DFT results

rhombohedral AlInO<sub>6</sub>Zn<sub>3</sub> [R3m, no. 160] was studied in r2SCAN+D3(BJ), where its CBM effective mass equals 0.27 m_e.

monoclinic Ba<sub>2</sub>LaNbO<sub>6</sub> [C2/m, no. 12] (-3% biaxial strain in the (100) plane) was studied in PW91 (remark: doubtful), where its CBM effective mass equals 0.75 m_e.

defect chalcopyrite cadmium thioaluminate was studied in PBE, where its CBM effective mass equals 0.26 m_e.

Within r²SCAN, ScGa4Al3N8 [Pm] (-2% uniaxial strain along [100]) is found to have a CBM effective mass of 0.26 m_e.

Within r²SCAN, tetragonal zirconium titanate (ZrTiO<sub>4</sub>) [I-4m2, no. 119] (+1% biaxial strain in the (001) plane) is found to have a CBM effective mass of 0.80 m_e.

As measured, unstrained SiC (15R, R3m) has an electron mass of 1 m_e. Within BLYP+D3(BJ), 15R-silicon carbide (-0.5% biaxial strain in the (0001) plane) is found to have a CBM effective mass of 0.37 m_e.

Within PBE+D3(BJ), monoclinic Mo<sub>2</sub>SSe<sub>7</sub>W<sub>2</sub> [Pm, no. 6] (+4.5% biaxial strain in the (001) plane) is found to have a CBM effective mass of 0.55 m_e.

Within LDA, NaLaTi2O6 [Pmm2] (at 2.5 GPa) (remark: doubtful) is found to have a CBM effective mass of 0.57 m_e.

monoclinic PtS<sub>4</sub>Zr [C2/m, no. 12] (-1.6% uniaxial strain along [001]) was studied in rVV10, where its CBM effective mass equals 0.40 m_e.

Within LDA, Ge2SSe [Pmn21] is found to have a CBM effective mass of 0.28 m_e.

A two-dimensional crystal of B<sub>2</sub>NP (-0.8% uniaxial strain along a shortest lattice vector) was studied in GFN1-xTB (tight binding), where its CBM effective mass equals 0.54 m_e.

Within AM05, trigonal ClNZn<sub>2</sub> [P3m1, no. 156] (remark: doubtful: the gap is so narrow that the bands may be inverted) is found to have a CBM effective mass of 0.08 m_e.

CuPt-ordered AsGa<sub>2</sub>P [R3m, no. 160] was studied in PBEsol, where its CBM effective mass equals 0.06 m_e.

monoclinic GaInN<sub>4</sub>ScY [P2/m, no. 10] (+1.6% uniaxial strain along [100]) was studied in GLLB-SC, where its CBM effective mass equals 0.12 m_e.

Within LDA, monoclinic GeMg<sub>2</sub>N<sub>4</sub>Si [P2<sub>1</sub>, no. 4] is found to have a CBM effective mass of 0.33 m_e.

monoclinic O<sub>5</sub>SnW [Pm, no. 6] was studied in PBEsol (remark: doubtful), where its CBM effective mass equals 0.45 m_e.

cubic Cs<sub>2</sub>GeI<sub>6</sub>Pb [Fm-3m, no. 225] (+2% biaxial strain in the (001) plane) was studied in PBEsol, where its CBM effective mass equals 0.13 m_e.

monoclinic Cl<sub>4</sub>HfI<sub>4</sub>Zr [P2, no. 3] (on the lattice of HfZrBr4Cl4) was studied in PBE+D3(BJ) (remark: doubtful), where its CBM effective mass equals 1.40 m_e.

Measurements on CdS (hexagonal, P63mc) find an electron mass of 0.21 m_e. trigonal cadmium sulfide (CdS) [P3m1, no. 156] was studied in PBEsol, where its CBM effective mass equals 0.12 m_e.

Within TPSS, delafossite-type copper tantalum nitride (remark: doubtful) is found to have a CBM effective mass of 0.33 m_e.

Within PBEsol, CaNb2O6 [P42/mnm] (-2.4% biaxial strain in the (001) plane) is found to have a CBM effective mass of 1.17 m_e.

monoclinic Al<sub>8</sub>SSe<sub>5</sub>Te<sub>2</sub> [Pm, no. 6] (+3% uniaxial strain along [100]) was studied in PBE+D3(BJ), where its CBM effective mass equals 0.44 m_e.

Experimentally, Si3N4 (amorphous) has an electron mass of 0.5 m_e (film, approximate value). alpha-silicon nitride (-1.5% uniaxial strain along [0001]) was studied in GLLB-SC, where its CBM effective mass equals 0.42 m_e.

NaCaHfNbO6 [F-43m] was studied in LDA, where its CBM effective mass equals 0.47 m_e.

Within PBEsol, cubic cesium lead bromide [Pm-3m, no. 221] is found to have a CBM effective mass of 0.19 m_e.

tetragonal CaO<sub>6</sub>SrTi<sub>2</sub> [P4/mmm, no. 123] (at 1.5 GPa) was studied in r²SCAN, where its CBM effective mass equals 0.59 m_e.

Within PW91, MgO [Fm-3m] (+0.75% uniaxial strain along [110]) is found to have a CBM effective mass of 0.34 m_e.

Within WC, monoclinic Al<sub>3</sub>As<sub>2</sub>P [Cm, no. 8] (remark: doubtful) is found to have a CBM effective mass of 0.31 m_e.

hexagonal phosphorus pentafluoride (PF<sub>5</sub>) [P6<sub>3</sub>/mmc, no. 194] was studied in GLLB-SC, where its CBM effective mass equals 0.82 m_e.

Within PBEsol, orthorhombic O<sub>6</sub>SnSrTi<sub>2</sub> [Amm2, no. 38] (remark: doubtful) is found to have a CBM effective mass of 1.31 m_e.

Within revPBE+D3(BJ), a two-dimensional crystal of antimony trisulfide (Sb<sub>2</sub>S<sub>3</sub>) (+0.8% biaxial strain in its plane) is found to have a CBM effective mass of 0.25 m_e.

Within PBEsol, a two-dimensional crystal of lead selenide (PbSe) (-0.5% uniaxial strain in its plane, at right angles to a shortest lattice vector) is found to have a CBM effective mass of 0.11 m_e.